Computed values

We ran ωB97X-D3(BJ) on gaseous HfCl2(OMe)⁻ (singlet, anion of: dichloro(methoxo)hafnium) and found that its charge on the Hf atom from Hirshfeld population analysis (HPA) is 0.02 e, its Hirshfeld charge on each Cl atom is -0.36 e and its total Hirshfeld charge of the OCH₃ ligand is -0.31 e.
When gaseous HfCl⁺ (singlet, cation of: hafnium monochloride) is calculated with ωB97X-D3(BJ), the charge on the Hf atom from Hirshfeld population analysis (HPA) is 0.99 e and the charge on the Cl atom from Hirshfeld population analysis (HPA) is 0.01 e.
We ran ωB97X-D3(BJ) on gaseous HfCp2H2 (name: bis(cyclopentadienyl)dihydridohafnium) and found that its charge on the Hf atom from Hirshfeld population analysis (HPA) is 0.41 e, its q_Hirshfeld per Cp ligand is -0.01 e and its Hirshfeld partial charge of each terminal H ligand at the Hf center is -0.20 e.
We ran ωB97X-D3(BJ) on gaseous HfH2⁻ (doublet, anion of: hafnium dihydride) and found that its charge on the Hf atom from Hirshfeld population analysis (HPA) is -0.43 e, its Hirshfeld charge on each H atom is -0.28 e, its Hirshfeld atomic spin population of hafnium is 0.99 and its Hirshfeld Nα − Nβ for each H atom is 0.01.
When gaseous HfOCl⁺ (singlet, cation of: chlorooxohafnium) is calculated with ωB97X-D3(BJ), the charge on the Hf atom from Hirshfeld population analysis (HPA) is 1.43 e, the charge on the O atom from Hirshfeld population analysis (HPA) is -0.36 e and the charge on the Cl atom from Hirshfeld population analysis (HPA) is -0.06 e.
When gaseous Hf(CF3)(OMe)3 (name: trimethoxo(trifluoromethyl)hafnium) is calculated with ωB97X-D3(BJ), the charge on the Hf atom from Hirshfeld population analysis (HPA) is 0.84 e, the net charge on the trifluoromethyl ligand from Hirshfeld population analysis is -0.30 e and the charge on each OCH3 ligand (Hirshfeld) is -0.18 e.
When gaseous HfI(NMe2)3 (name: tris(dimethylamido)iodohafnium) is calculated with ωB97X-D3(BJ), the charge on the Hf atom from Hirshfeld population analysis (HPA) is 0.60 e, the charge on the I atom from Hirshfeld population analysis (HPA) is -0.25 e and the Hirshfeld fragment charge of each dimethylamide ligand is -0.12 e.
When gaseous HfCl3(NMe2)⁺ (doublet, cation of: trichloro(dimethylamido)hafnium) is calculated with ωB97X-D3(BJ), the charge on the Hf atom from Hirshfeld population analysis (HPA) is 0.78 e, the Hirshfeld charge on each Cl atom is -0.10 e, the Hirshfeld charge on the NMe2 ligand is 0.51 e, the Hirshfeld atomic spin population of hafnium is 0.03, the Hirshfeld Nα − Nβ for each Cl atom is 0.01 and the Hirshfeld spin on the dimethylamide ligand is 0.94.
We ran ωB97X-D3(BJ) on gaseous Hf(MeCp)2Me⁺ (singlet, cation of: methylbis(methylcyclopentadienyl)hafnium) and found that its charge on the Hf atom from Hirshfeld population analysis (HPA) is 0.72 e, its Hirshfeld charge on each methylcyclopentadienyl ligand is 0.22 e and its Hirshfeld charge on the CH₃ ligand is -0.17 e.
When gaseous HfBr2⁻ (doublet, anion of: hafnium dibromide) is calculated with ωB97X-D3(BJ), the charge on the Hf atom from Hirshfeld population analysis (HPA) is -0.25 e, the Hirshfeld charge on each Br atom is -0.37 e, the Hirshfeld atomic spin population of hafnium is 0.98 and the Hirshfeld Nα − Nβ for each Br atom is 0.01.
We ran ωB97X-D3(BJ) on gaseous Hf(EtCp)(NMe2)3⁺ (doublet, cation of: tris(dimethylamido)(ethylcyclopentadienyl)hafnium) and found that its charge on the Hf atom from Hirshfeld population analysis (HPA) is 0.62 e, its Hirshfeld partial charge on the C5H4Et ligand is 0.15 e, its algebraically smallest sum of Hirshfeld atomic charges over one N(CH₃)₂ ligand is -0.08 e, its max. Hirshfeld charge per NMe₂ ligand is 0.36 e, its Hirshfeld atomic spin population of hafnium is -0.01 and its Hirshfeld spin population on the ethylcyclopentadienyl ligand is 0.05.
When gaseous HfCp(NH2)⁺ (doublet, cation of: amido(cyclopentadienyl)hafnium) is calculated with ωB97X-D3(BJ), the charge on the Hf atom from Hirshfeld population analysis (HPA) is 0.87 e, the Hirshfeld charge of the cyclopentadienyl ligand is 0.20 e, the Hirshfeld charge on the NH2 ligand is -0.07 e, the Hirshfeld atomic spin population of hafnium is 0.86, the sum of Hirshfeld atomic spin populations over the Cp ligand is 0.11 and the net spin population on the amido moiety in the Hirshfeld scheme is 0.02.